Computed values

When wurtzite LaN (P63mc) is calculated with r2SCAN+rVV10, the shear modulus is 20 GPa and the Young's modulus is 57 GPa.
We ran DFT-PBEsol on hexagonal calcium antimonide (Ca$_5$Sb$_3$) (P6$_3$/mcm) and found that its formation energy is -1.0 eV per atom.
When orthorhombic HgCd$_2$Se$_2$S (Cmc2$_1$) is calculated with r2SCAN+rVV10, the formation energy is -0.6 eV per atom.
We ran G0W0 with spin-orbit coupling on BaLaAgS3 (Pnma) and found that its calculated band gap is 3.0 eV.
We ran DFT-r2SCAN on pyrochlore iridate Y$_2$Ir$_2$O$_7$ (no spin) and found that its formation energy is -2.3 eV per atom.
When tetragonal strontium calcium fluoride (SrCaF$_4$) (I4$_1$/amd) is calculated with DFT-HSE06, the calculated least direct gap is 9.17 eV.
We ran DFT-r2SCAN on hexagonal Ti-Cu-Bi compound Ti$_5$CuBi$_3$ (P6$_3$/mcm) and found that its bulk modulus is 113 GPa.
When orthorhombic Mn$_2$B (133) is calculated with DFT-r2SCAN, the work function is 4.3 eV.
When FeCo4In5 (P4/mmm) is calculated with PBEsol+DMFT at 600 K with a fixed double counting, the magnetic ions' share of the states at the poorer edge of the gap by DMFT, taken as 0 if there is no gap or a wide band sets it is 0.00 %.
We ran DFT-r2SCAN on DyPdSb (P63mc) and found that its formation energy is -1.2 eV per atom.
When tetragonal Sr$_2$FeO$_3$Br (P4/nmm) is calculated with r2SCAN+U+rVV10, the density is 5.10 g/cm³ and the energy above competing phases is -24 meV/atom.
We ran PBEsol+DMFT at 600 K with a fixed double counting on trigonal yttrium palladium germanide (Y$_2$Pd$_{12}$Ge$_7$) (P$\bar{3}$) and found that its magnetic ions' share of the states at the poorer edge of the gap by DMFT, taken as 0 if there is no gap or a wide band sets it is 0.00 %.
When orthorhombic titanium silicide (Ti$_5$Si$_4$) (Pnma) is calculated with DFT-r2SCAN, the volume is 15 Å³ per atom.
We ran r2SCAN+U on monoclinic titanium vanadium oxide (Ti$_2$VO$_5$) (Cm) and found that its largest atomic moment is 1.73 μB and its magnetisation is 0.25 T.
When hexagonal Sm-Rh-Sn compound SmRhSn (P$\bar{6}$2m) is calculated with DFT-HSE06, the bulk modulus in HSE06 is 112 GPa, the shear modulus in HSE06 is 34 GPa and the Young's modulus in HSE06 is 93 GPa.
When triclinic Rb$_2$Se$_2$O$_5$ (P1) is calculated with DFT-r2SCAN, the magnetic moment is 0.0 μB per atom.